First-principles data

Crystal  Space group  Case  Theory  Remark  Result
H$_{2}$S adsorbed on the clean m-HfO$_{2}$($\bar{1}$11) surface  -  coverage 0.76 per nm², intact  rev-vdW-DF2//r²SCAN+rVV10  not checked against measurements; at best metastable, as a reacted form is lower in r2SCAN+rVV10  adsorbate binding energy E$_{b}$ (more negative = stronger binding) -0.80 eV
alpha-Al$_{2}$O$_{3}$  R$\bar{3}$c, #167  oxygen vacancy, net spin 1 μB at charge -1 and 0 μB at charge -2  DFT-HSE06  one charge is never the lowest (negative U)  ε(−2/−1) − E$_{v}$ 7.83 eV; E$_{c}$ − ε(−2/−1) 0.28 eV
glassy Ga$_{2}$O$_{3}$  -  O atom (neighbours Ga at 1.85 Å (which has 4 O), Ga at 1.89 Å (5 O), Ga at 2.04 Å (5 O); 2.37 Å from the defect) at an O vacancy (charge +2; the missing O was bonded to 3 Ga; nearest metals Ga at 2.1 Å, Ga at 2.1 Å, Ga at 2.3 Å, Ga at 2.7 Å and Ga at 3.1 Å)  LAK with a full core hole on r²SCAN geometries  such values missed their lab check; a learned potential made the glass  O K-edge absorption onset shift relative to the same atom without the defect 0.23 eV; change in oxygen K-edge X-ray absorption centroid energy from that of the same atom without the defect -0.05 eV
amorphous SiO$_{2}$ surface at a coverage of 4.1 Si-CH$_{3}$ groups per nm²  -  O atom (in a molecule with no bond to the surface; bonded to C; accepting an H bond from O) of intact adsorbed hexafluoroacetylacetone (enol), coverage 0.69 per nm²  PBEsol ΔSCF on r²SCAN+rVV10 geometries  its lab check passed, but had no case like this; one small patch, and a learned potential made the glass; at best metastable, as a reacted form is lower  O 1s core ionization energy (relative to the vacuum level of the surface with no adsorbate, calibrated using one experimental peak) 537.39 eV; O 1s chemical shift referenced to the substrate's own O 1s line 0.08 eV
rutile SnO$_{2}$  -  beryllium at the tin position  DFT-r2SCAN  this charge state isn't settled  minimum Be–O interatomic distance in charge state -2 1.66 Å; beryllium displacement from the lattice site in the -2 charge state 0.63 Å
short-circuited RhAl/KNbO$_{3}$/RhAl (001) heterostructure with Rh-terminated RhAl and with KNbO$_{3}$ in the tetragonal P4mm phase  -  17 cation planes thick, ending in KO, CsCl-type RhAl strained to fit the film, abrupt single-domain model, at the interface that the polarization points toward  r²SCAN+rVV10  not checked against measurements; the electrode is strained by up to 5.6%  O(film)–Rh(electrode) contacts per unit interface area 6.3 per nm²; shortest distance from a film oxygen atom to an electrode rhodium atom 2.17 Å; avg. contact length, film O to electrode Rh 2.17 Å; K(film)–Rh(electrode) contacts per unit interface area 31.7 per nm²; shortest distance from a film potassium atom to an electrode rhodium atom 2.61 Å; avg. contact length, film K to electrode Rh 3.48 Å
perovskite-type CdTiO$_{3}$  -  stress-free, space group Pna21, pseudocubic axes a ≤ b ≤ c  r²SCAN+rVV10  not checked against measurements  average bond angle at anions shared by neighboring octahedra 149.3 degrees; largest cell-angle deviation Δθ$_{max}$ from 90° 1.3 degrees
gas-phase reaction Mo(N(CH3)2)4 → Mo(CH3NCH2)(N(CH3)2)2 + HN(CH3)2  -  -  PBE0-D3(BJ)  -  imaginary-mode wavenumber at the first-order saddle point, sign dropped 1478 cm-1; stretched C-H bond length in the TS geometry (bond breaking) 1.512 Å; stretched Mo-N bond length in the TS geometry (bond breaking) 2.112 Å; length of the forming N-H bond in the transition state 1.292 Å